Task: estimate the DFT-r2SCAN result for an In atom (bonded to 5 O at 2.06 to 2.26 Å) in InGaZnO₄ (amorphous, low density, 5.24 g/cm³) (quenched sample no. 2, free of defects) (remark: such values missed their lab check, which had only other elements; a learned potential made the glass).
Answer: QCC C_Q for In-115 227 MHz and electric field gradient asymmetry parameter 0.56

Q: What does HSE06 on r²SCAN geometries give for an In atom (bonded to 5 O; 3.65 Å from the defect) at interstitial H (charge +1; as a hydroxyl; nearest metals Zn at 2.2 Å, Zn at 2.4 Å, Ga at 2.4 Å, Zn at 2.5 Å and Zn at 2.5 Å) in amorphous In-Ga-Zn oxide (In:Ga:Zn = 1:3:2) (remark: such values missed their lab check, which had only other elements; a learned potential made the glass)?
A: The QCC C_Q for In-115 is -171 MHz.

Q: What does LAK on r²SCAN geometries give for an In atom (bonded to 5 O and 1 H; to 6 O without the defect; 2.07 Å from the defect) at interstitial H (charge -1; as H on metal; nearest metals Zn at 1.7 Å, Zn at 1.8 Å, In at 2.1 Å, In at 3.1 Å and In at 3.3 Å) in amorphous In-Ga-Zn oxide (In:Ga:Zn = 2:1:1) (remark: such values missed their lab check, which had only other elements; a learned potential made the glass; usually not the lowest form at this charge)?
A: The QCC C_Q for In-115 is -167 MHz.

Q: What does HSE06 on r²SCAN geometries give for an In atom (bonded to 6 O; to 5 O without the defect; 3.65 Å from the defect) at an O vacancy holding one H (charge -1; as H on metal; the missing O was bonded to 3 In; nearest metals In at 1.8 Å, In at 1.9 Å, In at 2.2 Å, In at 3.5 Å and In at 3.5 Å) in In₂O₃ in the amorphous phase (remark: such values missed their lab check, which had only other elements; a learned potential made the glass; it may ionize in a larger cell; metals trap two of the electrons, and in HSE06 such forms are almost never as stable as charge +1)?
A: The QCC C_Q for In-115 is -168 MHz.

Task: estimate the r²SCAN with semicore states result for an In atom (bonded to 6 O at 2.12 to 2.52 Å) in In-Ga-Zn oxide (amorphous, 5:1:6 metal atomic ratio) (quenched sample no. 1, free of defects) (remark: such values missed their lab check, which had only other elements; a learned potential made the glass).
Answer: QCC C_Q for In-115 -216 MHz

Q: What does HSE06 on r²SCAN geometries give for an In atom (bonded to 5 O at 2.08 to 2.28 Å) in In-Ga-Zn oxide (amorphous, 2:2:1 metal atomic ratio) (quenched sample no. 1, free of defects) (remark: such values missed their lab check, which had only other elements; a learned potential made the glass)?
A: The QCC C_Q for In-115 is -264 MHz.

Q: What does LAK on r²SCAN geometries give for an In atom (bonded to 6 O at 2.13 to 2.31 Å) in amorphous In-Ga oxide (In:Ga = 1:2) (defect-free, quenched sample 1) (remark: such values missed their lab check, which had only other elements; a learned potential made the glass; the sign means little, as η is near 1)?
A: The QCC C_Q for In-115 is 153 MHz.

Task: estimate the DFT-r2SCAN result for an In atom (bonded to 6 O; to 5 O without the defect; 3.44 Å from the defect) at an O vacancy (charge 0; the missing O was bonded to 2 In and 1 Zn; nearest metals In at 1.7 Å, Zn at 1.8 Å, In at 1.9 Å, In at 3.3 Å and Zn at 3.3 Å) in In-Ga-Zn oxide (amorphous, 3:1:1 metal atomic ratio) (remark: such values missed their lab check, which had only other elements; a learned potential made the glass; it may ionize in a larger cell; includes a lasting rearrangement of the glass; the sign means little, as η is near 1).
Answer: QCC C_Q for In-115 189 MHz and electric field gradient asymmetry parameter 0.98

Task: estimate the r²SCAN with semicore states result for an In atom (bonded to 6 O at 2.06 to 2.47 Å) in In-Ga-Zn oxide (amorphous, 1:2:1 metal atomic ratio) (quenched sample no. 3, free of defects) (remark: such values missed their lab check, which had only other elements; a learned potential made the glass).
Answer: QCC C_Q for In-115 280 MHz

Task: estimate the LAK on r²SCAN geometries result for an In atom (bonded to 4 O and 1 H; to 4 O without the defect; 2.15 Å from the defect) at interstitial H (charge -1; as H on metal; nearest metals Zn at 1.7 Å, Zn at 1.9 Å, In at 2.2 Å, Zn at 2.7 Å and Ga at 3.5 Å) in In-Ga-Zn oxide (amorphous, 1:1:2 metal atomic ratio) (remark: such values missed their lab check, which had only other elements; a learned potential made the glass; usually not the lowest form at this charge).
Answer: QCC C_Q for In-115 -173 MHz

Q: What does LAK on r²SCAN geometries give for an In atom (bonded to 5 O; 3.44 Å from the defect) at an O vacancy holding two H (charge 0; as two H on metals; the missing O was bonded to 2 In, 1 Ga and 1 Zn; nearest metals In at 1.8 Å, Ga at 2.1 Å, Zn at 2.4 Å, In at 2.4 Å and In at 3.4 Å) in amorphous In-Ga-Zn oxide (In:Ga:Zn = 2:3:1) (remark: such values missed their lab check, which had only other elements; a learned potential made the glass)?
A: The QCC C_Q for In-115 is -155 MHz.

Task: estimate the LAK on r²SCAN geometries result for an In atom (bonded to 6 O; 3.43 Å from the defect) at an O vacancy (charge 0; the missing O was bonded to 2 In and 2 Zn; nearest metals Zn at 1.6 Å, In at 2.0 Å, Zn at 2.1 Å, In at 2.3 Å and Zn at 3.4 Å) in amorphous In-Zn mixed oxide with a molar In-to-Zn ratio of 1:1 (remark: such values missed their lab check, which had only other elements; a learned potential made the glass; it may ionize in a larger cell).
Answer: QCC C_Q for In-115 190 MHz